Lu₂NaKTe₄ (space group R3̄m, rhombohedral) / r²SCAN+rVV10 / formation energy -1.53 eV/atom
ScCu₂LuS₄ (space group P2/m, monoclinic) / HSEsol / formation energy -1.56 eV/atom
elpasolite InKCs₂F₆ / DFT (PBE) / formation energy -2.75 eV/atom
cubic Fe₂CuO₄ / r²SCAN+rVV10 / formation energy -1.35 eV/atom [experiment: Fe2CuO4 (phase not stated): formation enthalpy = -231.35 kcal/mol (298 K)]
Cr2Ta4O13 (space group C2/m) / r²SCAN+U / formation energy -2.97 eV/atom
OsTaP (space group Pnma, orthorhombic) / DFT (PBE) / formation energy -0.57 eV/atom
Sr2InF7 (space group Aem2) / r2SCAN meta-GGA / formation energy -3.67 eV/atom
Fe₃Co₆Si₃O₁₆ (space group C2, monoclinic) / r2SCAN meta-GGA / formation energy -1.84 eV/atom
PtLa₂ (space group I4/mcm, tetragonal), spin polarisation off / r2SCAN meta-GGA / formation energy -0.81 eV/atom
NaHP₂O₆ (space group C2, monoclinic) / r2SCAN meta-GGA / formation energy -2.12 eV/atom
WCl4 (space group C2) / r²SCAN+U+rVV10 / formation energy -0.97 eV/atom [experiment: WCl4 (C2/m): formation enthalpy = -443.5 kJ/mol]
CrNaRb₂Cl₆ (space group Fm3̄m, cubic) / r²SCAN+U+rVV10 / formation energy -1.94 eV/atom
BeRb₃Cl₅ (space group Fm3̄m, cubic) / r²SCAN+rVV10 / formation energy -2.10 eV/atom
Mo₂TaB₂ (space group P4/mbm, tetragonal) / DFT (PBE) / formation energy -0.54 eV/atom
FeZrP (space group Pnma, orthorhombic), spin polarisation off / r2SCAN meta-GGA / formation energy -0.96 eV/atom
NbHfLaO₆ (space group Imm2, orthorhombic) / r2SCAN meta-GGA / formation energy -3.26 eV/atom
LaCN₂F (space group Cmcm, orthorhombic) / r²SCAN+rVV10 / formation energy -1.94 eV/atom
epsilon-TaN (space group P6̄2m, hexagonal) / DFT (PBE) / formation energy -1.16 eV/atom [experiment: TaN (phase not stated): formation enthalpy = -58.2 kcal/mol (298 K)]
MgCuLiS₂ (space group P3m1, trigonal) / r²SCANh / formation energy -1.20 eV/atom
FeTi₄P (space group I422, tetragonal) / r2SCAN meta-GGA / formation energy -0.57 eV/atom
LaNaFr₂Cl₆ (space group Fm3̄m, cubic) / r²SCAN0 / formation energy -2.51 eV/atom
TiO₂ (space group Fd3̄m, cubic) / r2SCAN meta-GGA / formation energy -3.19 eV/atom [experiment: TiO2 (phase not stated): formation enthalpy = -218 kcal/mol, or -3.151 eV/atom (291 K, crystalline)]
Co₄Li₇O₁₂ (space group C2, monoclinic) / r²SCAN+U / formation energy -1.54 eV/atom
ScLiI₄ (space group C2, monoclinic) / DFT (PBE) / formation energy -1.19 eV/atom
Ra₂CsSbBr₂ (space group P3̄m1, trigonal) / r²SCAN+rVV10 / formation energy -1.79 eV/atom
Fe2Se3 (space group Cc) / r2SCAN meta-GGA / formation energy -0.31 eV/atom
VO2(M1) (space group P21/c) / r²SCAN+U / formation energy -2.46 eV/atom [experiment: formation enthalpy = -342 kcal/mol for V2O4 (298 K)]
PdNi₄O₅ (space group R3̄m, rhombohedral) / r²SCAN+U / formation energy -1.01 eV/atom
KRuO3 (space group R-3) / r²SCANh / formation energy -1.39 eV/atom
TiTl₂F₆ (space group Fm3̄m, cubic) / r²SCAN+rVV10 / formation energy -2.99 eV/atom
LuScN2 (space group R-3m) / r2SCAN meta-GGA / formation energy -2.10 eV/atom
Au₁₅Mn₂Cs₂ (space group R3̄m, rhombohedral) / r2SCAN meta-GGA / formation energy -0.09 eV/atom